Simulation summary

Task: estimate the r²SCAN-D4/SMD//B3LYP-D4 result for HF-assisted hydrolysis of the Si–N bond in the silicon nitride cluster model Si(OH)3-N(SiH3)2 in aqueous solution (associative attack at 1 molar etchant, with 3 more water molecules included explicitly) (remark: this method missed its lab check; the change with temperature is unreliable; ωB97M-V's Si-N barriers are far below those from measured etch rates).
Answer: log10 of the per-bond transition state theory rate in s⁻¹ at 80 °C in 1 M etchant -0.3

Q: What does DFT (r2SCAN) give for an O atom (bonded to 2 In, 1 Ga and 1 Zn; 3.84 Å from the defect) at an O vacancy (charge 0; the missing O was bonded to 1 In and 3 Zn; nearest metals In at 1.7 Å, Zn at 2.0 Å, Zn at 2.3 Å, Zn at 2.5 Å and Zn at 3.4 Å) in amorphous multicomponent oxide with In, Ga and Zn cations in a mole ratio of 3:1:2 (remark: not checked against measurements; a learned potential made the glass; it may ionize in a larger cell; with the core hole its sign may differ)?
A: The initial-state O 1s core-level shift (CLS) from the mean O binding energy in the defect-free film is 0.00 eV and the ΔE_B(O 1s, initial state) with respect to the same site in the defect-free cell is -0.07 eV.

Q: What does r²SCAN+rVV10//rev-vdW-DF2 give for N2H4(a) → NH2NH(a) + H(a) on HfN(100)-Hf/N (remark: the same calculation in rev-vdW-DF2 missed its lab check; the program warned about an electronic state; the barrier may be too low, as DFT didn't follow the whole path)?
A: The barrier height from the adsorbed reactant to the transition state is 0.65 eV.

Q: What does r²SCAN+rVV10 give for the reaction Mo(cht)(CO)2* + H2 → Mo(cht)(CO)2(H2) (which leaves the surface) on amorphous Si3N4 with 4.3 NH2 and 4.3 NH per nm², carrying the product of Mo(cht)(CO)3 → Mo(cht)(CO)2* + CO (1.16 nm² cell) (remark: not checked against measurements; a lower path may exist; its edge-sharing tetrahedra may be unusually reactive; one patch of a glass that a learned potential made; the slab has a lower form)?
A: The transition-state energy relative to the adsorbed state is 1.01 eV and the transition-state energy relative to the separated reactants is 0.93 eV.

Task: estimate the r²SCAN+rVV10 on rescaled rev-vdW-DF2 geometries result for the Cu(100) slab with a single Al-for-Cu substitution at 5.4 Å depth (remark: the same calculation in rev-vdW-DF2 missed its lab check on pure metals).
Answer: Al_Cu defect formation energy with chemical potentials from solid Al and solid Cu -0.72 eV

Task: estimate the r²SCAN+rVV10 on rescaled rev-vdW-DF2 geometries result for substitutional P at the Ir site 2.3 Å below the Al/Ir-terminated IrAl(110) surface (optimized geometry has P off its nominal site) (remark: the same calculation in rev-vdW-DF2 missed its lab check on pure metals).
Answer: formation energy of substitutional P at the Ir site relative to PH3(g) − 3/2 H2(g) and Ir(s) 2.45 eV and energy of the impurity at this site relative to the same kind of site 4.4 Å deep (negative means more stable here) -1.10 eV

Q: What does RPBE//r²SCAN+rVV10 give for the reaction O-H* + AlCl3 → O-AlCl2* + HCl (first ligand exchange) on amorphous HfO2 with 6.7 OH/nm² (1.19 nm² surface cell) (remark: r2SCAN+rVV10 missed its lab check on barriers; a higher saddle may lie on the way; one patch of a glass that a learned potential made)?
A: The transition-state energy relative to the separated reactants is -0.42 eV and the E_a,rev (from an intermediate) is 0.62 eV.

Q: What does optB88-vdW//rev-vdW-DF2 give for the reaction MoF6* + Si* → MoF5* + SiF* on Si-terminated tetragonal MoSi2(112) precovered with 16.9 Si per nm² (surface cell area 1.24 nm²) (remark: the same calculation in rev-vdW-DF2 missed its lab check on clean surfaces' barriers; the layer rearranges into a lower form than its reference; the surface itself rearranges; the layer has a lower arrangement that the search missed; the path may rise further; only an estimate, as no saddle converged)?
A: The activation energy relative to the separately adsorbed reactants is 1.49 eV.

Q: What does scalar-relativistic r²SCAN give for an isolated neutral As–Br atom pair (zero of energy at infinitely separated atoms, lowest electronic state obtained) (remark: not checked against measurements)?
A: The energy relative to the separated atoms at R = 1.2 Å is 57.68 eV, the energy relative to the separated atoms at R = 1.3 Å is 37.20 eV, the energy relative to the separated atoms at R = 1.4 Å is 23.30 eV, the energy relative to the separated atoms at R = 1.5 Å is 13.90 eV, the energy relative to the separated atoms at R = 1.6 Å is 7.614 eV and the energy relative to the separated atoms at R = 1.8 Å is 0.751 eV.

Q: What does B2GP-PLYP-D3(BJ)//ωB97X-D3(BJ) give for the gas-phase dissociative ionization e⁻ + ZrCl(OMe) → ZrCl + OCH3⁺ (rearranged) + 2 e⁻ (remark: not checked against measurements; a ground state's spin is unsure)?
A: The thermochemical reaction threshold ΔE(0 K) is 12.57 eV.

Task: estimate the ωB97M-V//ωB97X-D3(BJ) result for the gas-phase dissociative electron attachment e⁻ + SiBr(NMe2)2 → SiBr(NMe2) + NMe2⁻ (remark: not checked against measurements).
Answer: thermochemical reaction threshold ΔE(0 K) 1.36 eV

Task: estimate the scalar-relativistic r²SCAN result for an isolated neutral K–Ge atom pair (lowest electronic state found, head-on collision, vs. center-of-mass energy) (remark: not checked against measurements).
Answer: classical turning point at 1 eV 2.134 angstrom, classical turning point at 3 eV 1.932 angstrom, classical turning point at 10 eV 1.601 angstrom, classical turning point at 30 eV 1.312 angstrom, classical turning point at 100 eV 1.011 angstrom and classical turning point at 300 eV 0.745 angstrom

Q: What does RPBE//rev-vdW-DF2 give for the reaction BCl* → B* + Cl* on Ni(111) (remark: not checked against measurements)?
A: The energy change of the surface reaction, each species adsorbed on its own is 0.83 eV.

Q: What does r²SCAN + transition-state theory with a kT/h prefactor give for O vacancy near the amorphous HfO2/amorphous InGaZnO4 interface (0.1 Å into the amorphous InGaZnO4 from interface 2, total charge 0, reaction: the O vacancy + H2 → 2 H on its cations) (remark: one path at one site in one model; not checked against measurements)?
A: The log10 of the reverse-reaction rate per second with zero-point vibrational energy correction, 125 °C is 8.1 and the log10 of the reverse-reaction rate per second with zero-point vibrational energy correction, 400 °C is 10.3.

Q: What does optB88-vdW//rev-vdW-DF2 give for SiCl3CH2CHCH2(a) → SiCl2CH2CHCH2(a) + Cl(a) on CoSi(100)-Co/Si (remark: not checked against measurements; an adsorbed state has a lower form, perhaps behind a barrier)?
A: The energy change of the surface reaction, each species adsorbed on its own is -1.07 eV.

Task: estimate the DFT (r2SCAN) result for silicon on the carbon site next to a vanadium atom occupying a silicon lattice site in 4H-SiC in P6_3mc (4H polytype, charge +1, C3v symmetry, atom: the defect's Si, with 3 Si and 1 V as neighbours).
Answer: Einstein wavenumber ν̃_E in the stiffest direction with the remaining atoms held fixed 466 cm^-1, Einstein-oscillator wavenumber ν̃_E for one atom vibrating along its second-stiffest axis in an otherwise rigid lattice 459 cm^-1 and lowest principal Einstein frequency of the atom with the rest of the lattice held fixed 457 cm^-1

Q: What does LAK on r²SCAN geometries give for an O atom (bonded to 2 In, 1 Ga and 1 Zn; 2.86 Å from the defect) at an O vacancy holding two H (charge 0; as two H on metals; the missing O was bonded to 2 In and 1 Zn; nearest metals In at 2.1 Å, In at 2.1 Å, Zn at 2.2 Å, In at 3.2 Å and Zn at 3.2 Å) in amorphous multicomponent oxide with In, Ga and Zn cations in a mole ratio of 5:1:3 (remark: such values missed their lab check; a learned potential made the glass)?
A: The C_Q (e²qQ/h) of ¹⁷O is -1.31 MHz.

Task: estimate the ωB97M-V//ωB97X-D3(BJ) result for gaseous LaCl(NCO) (name: chloro(isocyanato)lanthanum) (remark: not checked against measurements).
Answer: electron affinity E(optimized neutral) − E(optimized anion) 1.37 eV

Q: What does ωB97X-D3(BJ) give for gaseous triplet Cu(SiH2Cl)Cl2 (remark: a species has a lower, rearranged form; a species is a high-lying triplet, not what would really form)?
A: The μ is 3.13 D.

Q: What does HSE06 on r²SCAN geometries give for a Ga atom (bonded to 4 O; 3.25 Å from the defect) at an O vacancy (charge +2; the missing O was bonded to 3 Ga and 1 Zn; nearest metals Ga at 2.1 Å, Ga at 2.3 Å, Ga at 2.8 Å, Zn at 2.9 Å and Ga at 3.1 Å) in a-GaZnO (Ga:Zn = 5:1) (remark: such values missed their lab check; a learned potential made the glass; includes a lasting rearrangement of the glass; the sign means little, as η is near 1)?
A: The ⁷¹Ga quadrupolar coupling constant C_Q is -23.3 MHz.

Task: estimate the r²SCAN+rVV10//rev-vdW-DF2 result for CH3C(CH2)CH3* dissociation to CH3C(CH2)CH2* and H* on the Mo/N termination of β-Mo2N(001) (remark: not checked against measurements).
Answer: energy change of the surface reaction, each species adsorbed on its own -0.35 eV

Task: estimate the LAK on r²SCAN geometries result for a Ga atom (bonded to 4 O; 3.09 Å from the defect) at interstitial H (charge +1; as a hydroxyl; nearest metals Ga at 2.4 Å, Zn at 2.7 Å, Zn at 2.9 Å, Zn at 2.9 Å and Ga at 3.1 Å) in low-density a-InGaZnO4 (ρ = 5.24 g/cm³) (remark: such values missed their lab check; a learned potential made the glass).
Answer: ⁷¹Ga quadrupolar coupling constant C_Q -18.5 MHz

Q: What does HSE06 (relaxed in HSE06) give for F_i in a-In-Ga-Zn-O (In:Ga:Zn = 2:1:2) (site occupied as fluoride at defect charge -1, F lying 1.95 Å from one Ga and 1.95 and 2.25 Å from two Zn cations, electron chemical potential at the CBM, ½F2 reference state) (remark: a learned potential made the glass; not checked against measurements; one site in one model; includes a lasting rearrangement of the glass)?
A: The ΔE_f (charge -1) is -2.56 eV.

Q: What does DFT (r2SCAN) give for AlN (wurtzite), Sc content 41.7% of all cation sites, adjacent basal planes filled in turn by Sc (Al28Sc20N48 cell at its equilibrium lattice parameters)?
A: The √(C_33^D/ρ) is 8.96 km s⁻¹.